Compound & Symmetry & Functional & Remark & Result \\
\hline
Sc$_{2}$Ir$_{5}$BeB$_{2}$ & No. 127 & r2SCAN meta-GGA & - & computed band gap 0.00 eV \\
MgAl$_{2}$SiO$_{6}$ & No. 146 & r2SCAN meta-GGA & - & magnetic moment per atom 0.00 μB/atom \\
Tb2ThNi2 & C2/m & r2SCAN meta-GGA & - & cell volume per atom 22.6 Å³ per atom \\
2H-GaP drift region with a thickness of 10 µm and a doping level of 6 × 10¹⁵ cm⁻³ & - & VASP (PBE) & an upper limit & common logarithm of the tunnelling current at the onset of breakdown -20 A/cm² \\
WSe$_{2}$ with 10^20.6 niobium dopant atoms per cubic centimetre, synthesized at 1100 °C with the anion share set to 0.6 & - & HSE06 with charged-cell correction & - & acceptor level E$_{A}$ 0.139 eV \\
Sc$_{2}$CCl$_{2}$ & No. 166 & optB88-vdW & - & cell volume per atom 18.1 Å³ per atom \\
yttrium oxynitrate & No. 54 & r²SCAN+rVV10 & - & magnetic moment per atom 0.00 μB/atom \\
zinc aluminum selenide & No. 82 & a fit to the RPA's screening (on r²SCAN's bands) & - & screening parameter 1.20 Å⁻¹ \\
crystal of ZnO with lithium doping of 10^20.7 per cm³, thermally annealed at 400 °C following 400 °C growth at anion share 0.9 under hydrogen at 10^−0.5 bar & - & our DFT code (r²SCAN) & hydrogen from H2 or its compound with the anion, whichever gives it the lower chemical potential & Fermi level at room temperature 0.0580 eV; log₁₀(solubility/cm⁻³) 19.22; dopant supersaturation 0.201 eV \\
U$_{2}$W$_{3}$Si$_{4}$(100) surface & No. 14 & r2SCAN meta-GGA & - & work function Φ 3.78 eV \\
lead tetrafluoride & No. 139 & r2SCAN meta-GGA & - & computed direct gap E$_{g}$^dir 2.89 eV \\
CsPt2Ge2 & I4/mmm & r2SCAN meta-GGA & - & cell volume per atom 25.2 Å³ per atom \\
LiIO$_{2}$Cl$_{2}$ & No. 63 & HSE06 hybrid DFT & - & computed direct gap E$_{g}$^dir 3.57 eV \\
RbAcMo$_{2}$O$_{8}$ & No. 12 & r2SCAN meta-GGA & - & magnetic moment per atom 0.00 μB/atom \\
BP with 10^18.43 beryllium dopant atoms per cubic centimetre, synthesized at 1100 °C with the anion share set to 0.6 & - & VASP (PBEsol with hybrid band edges) & - & log10 of the free hole concentration p in cm⁻³ 18.16; log₁₀(solubility/cm⁻³) 18.78; dopant supersaturation -0.185 eV \\
Rh$_{3}$In$_{3}$Sn$_{4}$(110) surface & No. 229 & r2SCAN meta-GGA & - & surface energy 1.03 J/m^2 \\